Simulation summary

GaN, aluminum–vacancy complex (Al_Ga–V_N), M_tot = 0 μ_B at q = +3, M_tot = 1 μ_B at q = +2 / DD-r2SCAN (remark: one charge is never the lowest (negative U); the pair isn't bound at some charges) / charge-state transition level (+3/+2) referenced to the VBM 0.84 eV / charge-state transition level (+3/+2) under the CBM 2.85 eV
beta-Ga2O3 (C2/m), Li on Ga's site next to Ti on Ga's site, in its lowest form at each charge / DFT-HSE06 (remark: not checked against measurements) / ΔEf (q = -1, EF = E_VBM) at a hydrostatic volume change ΔV/V0 = -1.5% 60 meV / ΔEf (q = -1, EF = E_VBM) at a hydrostatic volume change ΔV/V0 = +1.5% -68 meV / ΔE_form (-2% biaxial strain, (001) plane, q = -1, EF at VBM) 80 meV / ΔE_form (+2% biaxial strain, (001) plane, q = -1, EF at VBM) -247 meV / formation energy relative to the unstrained crystal at -1% strain under [100] uniaxial stress, charge -1, Fermi energy at the valence band edge 15 meV / formation energy relative to the unstrained crystal at +1% strain under [100] uniaxial stress, charge -1, Fermi energy at the valence band edge -20 meV
o-HfO2 (#29), fluorine–magnesium complex (F_O–Mg_Hf), charge 0, spin 1/2, on the O site with 3 Hf at a mean 2.10 Å, about C1 symmetry, nucleus: F with 2 Hf at 2.10 to 2.22 Å and 1 Mg at 2.33 Å, part of the defect, 3.06 Å from the atom with the most spin / PBEsol on HSE06 geometries (remark: this charge is never the stable one; the electron may be partly the host's own; in a test radical the isotropic part was over 25% off the all-electron value) / isotropic ¹⁹F hyperfine coupling constant -2.86 MHz / anisotropic ¹⁹F hyperfine constant b (A∥ = a + 2b) 3.40 MHz
HF-mediated Ti–O bond scission in the TiO2 model cluster TiF3-OTi(OH)3 in water, with 3 extra explicit water molecules and 1 M etchant, route where the new group first attaches to the metal / ωB97M-V/SMD//B3LYP-D4 (remark: this method missed its lab check; the change with temperature is unreliable; the metal has fewer neighbors than in many solids, so may react far more easily than its film; the metal may hold too few waters; ωB97M-V's barriers on metals are below measured ones; forms with a further bridge, which can be much lower, were left out) / Gibbs free energy barrier at 80 °C (largest rise from the reactants or any preceding minimum) 55.5 kJ/mol / log₁₀(k_TST/s⁻¹) per bond (80 °C, [etchant] = 1 M) 4.7
perovskite SrZrO3 with 1 La for Sr and 1 N for O in 8 formula units, lowest arrangement found, stress-free, space group Pm, pseudocubic axes a ≤ b ≤ c / r2SCAN+rVV10 (remark: this method missed its lab check; the cell is polar, so this may be a frozen ferroelectric's response) / soft-mode frequency (E ∥ a) 150 cm-1 / soft TO mode frequency for E ∥ b 154 cm-1 / soft-mode frequency along the c axis 117 cm-1 / soft-mode fraction of the ionic dielectric tensor component ε_ion,aa 0.14 / soft-mode fraction of the ionic dielectric constant along b 0.13 / Δε_soft/ε_ion along c 0.23
(0001)-oriented α-Al2O3 with a hydroxylated surface (15.3 bridging OH sites/nm²), ordered monolayer of the aminosilane C15H33NSi (O-H* + R-SiMe2(NMe2) → O-SiMe2R* + HNMe2, R = undec-10-enyl), areal density 2.56 nm⁻², 2-molecule supercell / optB88-vdW on rev-vdW-DF2 geometries (remark: this kind of calculation missed its lab check; such changes were mostly too negative) / WF shift vs. uncoated substrate (flat-band vacuum-level step) 0.42 eV
the gas-phase dissociative ionization e⁻ + YCl2(NHtBu) → YCl2⁺ + NHtBu + 2 e⁻ / PBE0-D3(BJ)//ωB97X-D3(BJ) (remark: not checked against measurements) / thermochemical threshold Eth(0 K) 10.56 eV
amorphous phase of MgAl2O4, one triplet O2 molecule, at one cell's bottleneck, in a ring of 3 Al, 2 Mg and 5 O atoms, centred 1.61 Å from the nearest atom of the undisturbed glass, closest contact O to O 2.21 Å, at the transition state / r2SCAN+rVV10 (remark: a learned potential made the glass; bonds of the glass change; the search can miss sites where the gas takes an electron or reacts; for the intact gas, which may also react with the glass; the gas is partly an ion, which semilocal DFT favours; a lower path may be missing) / highest harmonic vibrational wavenumber of the guest in the rigid glass 1370 cm-1 / 2nd highest harmonic frequency of the guest (host atoms fixed) 350 cm-1 / ω_harm of the guest (3rd highest mode, fixed host) 330 cm-1 / 4th highest harmonic frequency of the guest (host atoms fixed) 280 cm-1 / 5th highest harmonic frequency of the guest (host atoms fixed) 260 cm-1
gaseous SiMe2(vinyl), name: dimethyl(vinyl)silicon / binary-encounter-Bethe (BEB) theory on G0W0 levels//ωB97X-D3(BJ) (remark: not checked against measurements) / total electron impact ionisation cross-section at 50 eV 15.2 Å² / total electron impact ionisation cross-section at 70 eV 15.6 Å² / total electron impact ionisation cross-section at 100 eV 14.9 Å² / total electron impact ionisation cross-section at 200 eV 11.4 Å² / total electron impact ionisation cross-section at 500 eV 6.49 Å² / total electron impact ionisation cross-section at 1000 eV 3.89 Å²
amorphous InGaZnO4 surface carrying 6.9 × 10¹⁴ OH/cm², band of the Ga-O stretch of OH bonded to Ga (the higher in wavenumber of 2 such; one mode per cell) at the reacting site before the step O-H* + Si(OEt)4 → O-Si(OEt)3* + EtOH, computational cell 1.2 nm² in area / r2SCAN+rVV10 (remark: not checked against measurements; one small patch, and a learned potential made the glass) / surface-normal component of the infrared intensity per cell 24 km/mol
calcium- and hafnium-codoped wurtzite Al0.67Sc0.33N, with 8.33% and 8.33% of cation sites occupied, respectively, zero external stress, single Al24Sc16Hf4Ca4N48 SQS cell, lowest-lying free (unconstrained) switching path found, 48-f.u. cell / HSE06 on r2SCAN+rVV10 geometries / computed band-gap energy (at the transition state) 2.57 eV
amorphous In-Ga-O with In:Ga = 1:5, O atom (bonded to 3 Ga; 3.70 Å from the defect) at interstitial H (charge +1; as a hydroxyl; nearest metals Ga at 2.3 Å, Ga at 2.5 Å, Ga at 2.6 Å, Ga at 3.0 Å and Ga at 3.2 Å) / LAK on r2SCAN geometries (remark: such values missed their lab check; a learned potential made the glass) / ¹⁷O QCC (C_Q) 5.52 MHz
amorphous In-Ga-O with In:Ga = 2:1, O atom (neighbours Ga at 1.80 Å (which has 4 O), In at 2.05 Å (6 O), In at 2.11 Å (6 O)), defect-free cell from quench 1, reconstructed into a lower-energy geometry, 1 eV spectral smearing, energy scale anchored to the experimental peak of ZnO / LAK with a full core hole on r2SCAN geometries (remark: not checked against measurements; a learned potential made the glass) / oxygen K-edge photoabsorption cross section at peak 1 of 2 0.98 Mb / peak absorption cross section at the oxygen K edge (2nd peak out of 2) 0.90 Mb
beta-Si3N4, magnesium–titanium complex (Mg_Si–Ti_Si), charge -2, atom: N with 1 Si at 1.66 Å, 1 Ti at 1.77 Å and 1 Mg at 1.95 Å, 1.8 Å from the defect / PBEsol ΔSCF on r2SCAN geometries (remark: such values missed their lab check) / ΔEB(N 1s) relative to the same site in the perfect lattice -2.57 eV / N 1s core-level binding energy shift relative to the average over N sites in the perfect crystal -2.47 eV
reaction SiH* → H* + Si* on Si-terminated Mo3Si(110) precovered with 14.8 Si per nm², slab area 1.35 × 10⁻¹⁴ cm² per cell / r2SCAN+rVV10//rev-vdW-DF2 (remark: the same calculation in rev-vdW-DF2 missed its lab check on clean surfaces' barriers; the surface itself rearranges; the layer has a lower arrangement that the search missed) / reverse Ea relative to isolated adsorbed products 0.73 eV
ordered Hf0.5Zr0.5O2 (#7), nitrogen–tungsten complex (N_O–W_Hf), chemically ordered alloy, most stable configuration at every charge state / DD-r2SCAN (remark: not checked against measurements) / defect relaxation volume for q = 0 1.7 Å³
aqueous cleavage of the Si-H bond of SiF3-H by F⁻ with NH4⁺, with 3 extra water molecules treated explicitly, 1 mol L⁻¹ preassembled etchant, via an associative pathway / ωB97M-V/SMD//B3LYP-D4 (remark: this method missed its lab check) / Gibbs free energy barrier at 25 °C (largest rise from the reactants or any preceding minimum) 67.7 kJ/mol / log10 of the pseudo-first-order Eyring rate constant per bond in s⁻¹ at 25 °C and 1 mol/L preassociated etchant 0.9
Langmuir–Hinshelwood step HCOOH* + Cl* → HCOO* + HCl* on the (211) surface of Rh precovered with 5.6 Cl per nm², slab area 1.07 × 10⁻¹⁴ cm² per cell / rev-vdW-DF2 (remark: not checked against measurements) / ΔE_rxn (species adsorbed separately) 0.37 eV
EtSH adsorbed on 4H-SiC(000-1), with one H on each top C atom, not dissociated, surface concentration 1.02E14 cm-2 / r2SCAN+rVV10 / shortest intermolecular-type (nonbonded) H···H distance, adsorbed species to surface 2.21 Å
rutile GeO2, rhodium-on-germanium substitution (Rh_Ge), charge state +1, spin S = 1, roughly D2h local symmetry / r2SCAN on HSE06 geometries / total net spin on germanium atoms -0.01 electrons / total net spin on oxygen atoms 1.02 electrons / total net spin on rhodium atoms 1.00 electrons
amorphous Ga-Zn-O with Ga:Zn = 2:1, O atom (bonded to 3 Ga; 3.80 Å from the defect) at interstitial H (charge +1; as a hydroxyl; nearest metals Ga at 2.2 Å, Ga at 2.4 Å, Ga at 2.6 Å, Ga at 3.1 Å and Zn at 3.3 Å) / HSE06 on r2SCAN geometries (remark: such values missed their lab check; a learned potential made the glass) / ¹⁷O QCC (C_Q) 6.06 MHz
amorphous In-Ga-Zn oxide (In:Ga:Zn = 2:1:3), In atom (with a share of the trapped electrons; neighbours O at 2.07 and 2.07 Å; nearest metal Zn at 2.67 Å; 3.11 Å from the defect) at interstitial H (charge -1; as a hydroxyl; nearest metals Ga at 2.3 Å, In at 2.7 Å, Zn at 2.7 Å, In at 2.9 Å and In at 3.0 Å) / HSE06 on r2SCAN geometries (remark: such values missed their lab check, which had only other elements; a learned potential made the glass; the structure isn't a minimum in HSE06; it may ionize in a larger cell; metals trap two of the electrons, and in HSE06 such forms are almost never as stable as charge +1) / ¹¹⁵In C_Q 564 MHz / ηQ 0.57
bare (-111)-oriented monoclinic ZrO2 surface, ordered monolayer of the phosphonic acid C12H11O3P (R-PO(OH)2 → RPO3H* + H*, R = biphenyl-4-yl, H* on a surface anion), areal density 4.51 nm⁻², 2-molecule supercell / r2SCAN+rVV10 on rev-vdW-DF2 geometries (remark: this kind of calculation missed its lab check; such changes were mostly too negative; a proton has passed between the heads, so the equation gives their average form) / WF shift vs. uncoated substrate (flat-band vacuum-level step) -1.31 eV
F diffusion in bulk Cu / RPBE (remark: the same calculation in r2SCAN missed its lab check) / activation energy for diffusion (including any defect formation energy) 1.04 eV